First-principles data

| Formula | Space group | System | Theory | Remark | Result |
|---|---|---|---|---|---|
| amorphous In-Zn-O with In:Zn = 2:1 | - | O atom (bonded to 2 In and 2 Zn; 2.71 Å from the defect) at an O vacancy holding two H (charge 0; as two H on metals; the missing O was bonded to 3 In and 1 Zn; nearest metals In at 2.0 Å, In at 2.1 Å, In at 2.4 Å, Zn at 2.7 Å and In at 3.3 Å) | DFT (r2SCAN) | not checked against measurements; a learned potential made the glass; with the core hole its sign may differ | initial-state O 1s binding energy relative to the average for oxygen in the defect-free film 0.02 eV; O 1s binding energy shift without final-state effects, relative to the same atom in the absence of the defect -0.11 eV |
| SiH2Cl on δ-Ni2Si(100) in the b < a < c setting, Ni-terminated, precovered with CO (5.7 nm⁻²) | - | cell cross-section 1.05 nm^2 | RPBE//rev-vdW-DF2 | the same calculation in rev-vdW-DF2 missed its lab check on clean surfaces; the layer rearranges into a higher form than its reference, and a lower one may exist | ΔEf (vs. SiH4(g), HCl(g), H2(g)) -1.04 eV; change in E_ads with respect to the pristine surface (positive = less strongly bound) 0.90 eV |
| adsorbate-free Cu(111) | - | Ti atom (bonded to 4 N, and to Cu of the surface) of intact adsorbed Ti(NMe2)4, areal coverage of 0.67 per square nanometer | r²SCAN on r²SCAN+rVV10 geometries | - | Bader charge on Ti in the ground state 1.98 e; atoms-in-molecules (AIM) charge on Ti with the core vacancy present and its charge counted 1.64 e; increase in the adsorbate's Bader electron population with the core hole (an overestimate of the charge transfer) 0.96 |
| ordered Hf0.5Zr0.5O2 | #7 | Mg substituting for Hf next to W substituting for Hf, ferroelectric orthorhombic phase with alternating (001) planes of Hf and Zr, q = 0 | DFT (r2SCAN) | such values missed their lab check | O 1s XPS binding energy shift from the pristine host (initial-state approximation, one atom 0.9 Å away from the defect center) 1.41 eV; O 1s XPS binding energy shift from the pristine host (initial-state approximation, one atom 2.0 Å away from the defect center) -0.35 eV; O 1s XPS binding energy shift from the pristine host (initial-state approximation, one atom 2.4 Å away from the defect center) -0.45 eV; O 1s XPS binding energy shift from the pristine host (initial-state approximation, one atom 2.5 Å away from the defect center) 0.71 eV; O 1s binding energy shift from the defect-free crystal in the initial-state approximation, for one atom 2.6 Å from the defect centre (lower value of 2 site types at this distance) 0.21 eV; initial-state ΔEB(O 1s) w.r.t. perfect crystal (one atom at r = 2.6 Å from defect center, higher-valued of 2 site types at this r) 0.72 eV |
| monoclinic HfO2 | P21/c | Ba on Hf's site next to C on O's site, charge +1, spin 1/2, on the O site with 3 Hf at a mean 2.08 Å, about C1 symmetry, nucleus: O with 1 C at 1.42 Å and 3 Hf at 2.21 to 2.35 Å, 1.42 Å from the atom with the most spin | PBEsol on HSE06 geometries | this charge is never the stable one | ¹⁷O isotropic hyperfine coupling constant -6.97 MHz; ¹⁷O dipolar hyperfine coupling T (A∥ = a_iso + 2T) -14.0 MHz; ¹⁷O quadrupole coupling constant -7.01 MHz; N↑ − N↓ in the atom's Voronoi cell 0.090 electrons |
| decomposition of SiHCl3* to SiHCl2* + Cl* over silicon-terminated NbSi2(10-12) with preadsorbed fluorine (16.3 atoms/nm²) | - | cell cross-section 1.53 nm^2 | RPBE//rev-vdW-DF2 | the layer has a lower arrangement that the search missed; the barrier may be too high, as the path starts above the reactants' lowest state; the surface itself rearranges; the layer rearranges into a higher form than its reference, and a lower one may exist; may include a further rebuilding of the surface; the clean surface's value is doubtful | coverage-induced shift of the transition-state energy from its clean-surface value, both relative to the gas phase 5.27 eV |
| rhodium silicide | #62 | Ca substituting for Rh | RPBE on r²SCAN geometries | not checked against measurements | defect formation energy of dissolved Ca, chemical potentials fixed by bulk Ca and bulk Rh 3.41 eV |
| scandium trialuminide | #221 | randomly distributed P_Al substitutional defects, 12.0 defects per 100 lattice sites, i.e. 16% of the Al sublattice | DFT (PBEsol) | - | RMS atomic displacement from lattice sites 0.18 Å; greatest principal strain in any simulation cell with respect to the perfect crystal of equal volume, uncertain by ≤2 points 1.7 % |
| dissociation of adsorbed cyclo[C(CH3)CH(O)CHCHCH] into adsorbed MeCp and adsorbed O on Ir(100) | - | - | RPBE//rev-vdW-DF2 | not checked against measurements | ΔEr (each adsorbed species calculated separately) -0.81 eV |
| 4H-silicon carbide | - | B substituting for C next to a vacant Si site, hk configuration, Si(h) and C(k) sites, total magnetic moment 0 μ_B for q = +3 and 1 μ_B for q = +2 | DD-r²SCAN | it has rearranged away from the named sites; the spin is unsure; may be a broken-symmetry spin state; one charge is never the lowest (negative U) | mass-weighted structural difference ΔQ = (Σ mi ΔR_i²)^½ between charge states +3 and +2 0.92 amu^½ Å; maximum atomic displacement between charge states +3 and +2 0.13 Å |
| oxygen vacancy with added NH near the interface of monoclinic HfO2(001) on amorphous SiO2 | - | at a depth of 0.7 Å in monoclinic HfO2 from interface 1 | hybrid DFT (HSE06) | one site in one model; the passivant doesn't stay bonded at the defect; not checked against measurements | binding energy (positive if bound) relative to a free NH radical (Fermi level at the CBM of monoclinic HfO2) 7.71 eV |
| cluster of 6 Mg atoms on a MoTe2 monolayer | - | best structure from the search, no reaction with the substrate | DFT (PBEsol) | the same calculation in r2SCAN+rVV10 missed its lab check | −E_form per atom of the adsorbed cluster, relative to isolated adatoms (positive = stable) 0.46 eV; energy to remove one atom from the cluster as an isolated adatom 0.43 eV; formation energy per metal atom (reference: bulk metal) 0.87 eV; mean adsorption energy per atom relative to free atoms (positive = exothermic) 0.84 eV; dissociation energy into adsorbed 4-atom and 2-atom clusters 0.77 eV; dissociation energy into adsorbed 3-atom and 3-atom clusters 0.53 eV |
| reaction of H3PO4 with Si(OSiH3)F2–OSiH3 (model compound for SiO2) that cleaves the Si–O linkage in aqueous solution | - | 1 M etchant, 2 more waters treated explicitly, associative channel | LC-ωPBE-D3(BJ)/SMD//B3LYP-D4 | this method missed its lab check; in ωB97M-V/SMD it lies below a neighboring minimum, so is no barrier from that side | Gibbs free energy change at 25 °C from the separated reactants to transition state 1 (Si-O bond-forming step) 23.8 kJ mol⁻¹; ΔG‡(TS2, H transfer) measured from the separated reactants at 25 °C 45.3 kJ mol⁻¹ |
| a-In–Ga–Zn–O with cation ratio In:Ga:Zn = 1:3:2 | - | O atom (bonded to 2 Ga and 1 Zn; 3.99 Å from the defect) at interstitial H (charge -1; as H on metal; nearest metals Zn at 1.6 Å, Ga at 1.9 Å, Ga at 2.7 Å, Zn at 2.7 Å and Zn at 3.6 Å) | DFT (r2SCAN) | not checked against measurements; a learned potential made the glass; usually not the lowest form at this charge; without the cell's charged background, about 0.2 eV higher per unit of positive charge; with the core hole its sign may differ | initial-state O 1s binding energy relative to the average for oxygen in the defect-free film 0.21 eV; O 1s binding energy shift without final-state effects, relative to the same atom in the absence of the defect -0.09 eV |
| silicon | - | substitutional Bi impurity, charge 0, spin 1/2, about Td symmetry, nucleus: Si with 4 Si at 2.36 Å, 6.67 Å from the atom with the most spin, mean of 4 alike | hybrid DFT (HSE06) | the cell is far too small for this state | N↑ − N↓ in the atom's Voronoi cell 0.004 electrons; PAW-sphere s spin population of the atom 0.001 electrons |
| diamond (carbon) | - | substitutional Al impurity next to a substitutional O impurity, charge 0, spin 1/2, about Cs symmetry, nucleus: Al with 1 O at 1.71 Å and 3 C at 1.77 to 1.80 Å, part of the defect, 2.66 Å from the atom with the most spin | PBEsol on HSE06 geometries | the isotropic part lacks core polarization | a_iso(²⁷Al) -0.73 MHz; axial part b of the aluminum-27 hyperfine interaction (A∥ = A_iso + 2b) 1.37 MHz |
| H3O⁺-promoted hydrolysis of the Si–F bond of Si(OH)3-F in aqueous acid | - | 1 M etchant, 6 more waters treated explicitly, associative channel | ωB97M-V/SMD//B3LYP-D4 | this method missed its lab check; in ωB97M-V/SMD it lies below a neighboring minimum, so is no barrier from that side; probably too high, as the hydronium must stay beside the bond | ΔG‡(TS2, H transfer) measured from the separated reactants at 25 °C 51.4 kJ mol⁻¹ |
| amorphous In-Zn-O with In:Zn = 1:5 | - | Zn atom (bonded to 5 O; to 4 O without the defect; 2.17 Å from the defect) at interstitial H (charge -1; as a hydroxyl; nearest metals Zn at 2.2 Å, Zn at 2.3 Å, Zn at 2.4 Å, Zn at 2.4 Å and Zn at 2.5 Å) | DFT (r2SCAN) | not checked against measurements; a learned potential made the glass; metals trap two of the electrons, and in HSE06 such forms are almost never as stable as charge +1; includes a lasting rearrangement of the glass; without the cell's charged background, about 0.2 eV higher per unit of positive charge; with the core hole its sign may differ | initial-state Zn 1s binding energy relative to the average for zinc in the defect-free film -0.27 eV; Zn 1s binding energy shift without final-state effects, relative to the same atom in the absence of the defect -0.32 eV |
| β-gallium oxide | #12 | Ca substituting for Ga next to Ti substituting for Ga, charge +1, spin 1/2, on the Ga site with 6 O at a mean 2.00 Å and the Ga site with 6 O at a mean 2.00 Å, about C1 symmetry, nucleus: Ga with 6 O at 1.94 to 2.08 Å, 4.39 Å from the atom with the most spin | r²SCAN on HSE06 geometries | the isotropic part lacks core polarization; in a test radical the isotropic part was over 25% off the all-electron value | Fermi contact term for ⁶⁹Ga -14.6 MHz; ⁶⁹Ga anisotropic hyperfine parameter b (A∥ = a + 2b) 0.82 MHz |
| α-cristobalite SiO2(101) slab with single (Q3) silanols at a coverage of 4.9 nm⁻² | - | O atom (in C10H24N3O3W; bonded to O and C) of the adsorbed product of the step O-W(NtBu)2(NMe2)* + O3 → O-W(NtBu)2(NMeCH2-OOOH)* (earlier: W(NtBu)2(NMe2)2 binds at O-H and loses NMe2 as HNMe2), areal coverage of 0.61 per square nanometer | r²SCAN ΔSCF on r²SCAN+rVV10 geometries | not checked against measurements; the product may have lower forms | initial-state term of ΔEB(O 1s) relative to O bonded to O in gaseous O3 -0.57 eV |
| Ir at the Σ5 (310)[001] symmetric tilt grain boundary in bcc Mo | - | one solute atom per 0.78 nm² | DFT (PBEsol) | only its sign in r2SCAN was checked against measurements | Rice-Wang ΔW_sep per solute, no solute migration to a better surface site after cleavage (< 0 embrittling) -0.24 eV |
| amorphous Ga-Zn oxide (Ga:Zn = 2:1) | - | O atom (bonded to 2 Ga and 1 Zn at 1.84 to 1.95 Å), defect-free, quenched sample 8 | HSE06 on r²SCAN geometries | such values missed their lab check; a learned potential made the glass | ¹⁷O quadrupole coupling constant (C_Q) 5.42 MHz |
| bixbyite dysprosium oxide | - | Mn substituting for Dy, Wyckoff 8a site, 6-fold coordinated by O, mean neighbour distance 2.28 Å | DD-RSH-CAM | this charge state isn't settled | Mn–O nearest-neighbour bond length for charge +4 1.79 Å; off-center displacement of Mn (charge state +4) 0.39 Å; Mn–O nearest-neighbour bond length for charge +2 1.87 Å; off-center displacement of Mn (charge state +2) 0.15 Å; Mn–O nearest-neighbour bond length for charge +1 1.96 Å; off-center displacement of Mn (charge state +1) 0.00 Å |
| bare Ta(110) substrate | - | ordered monolayer of the phosphonic acid C11H26NO3P (R-PO(OH)2 → RPO3H* + ½ H2, R = 11-aminoundecyl), 4.35 molecules/nm², 1 per cell | rev-vdW-DF2 | this kind of calculation missed its lab check; such changes were mostly too negative | change in work function after coating (Δφ) -2.02 eV |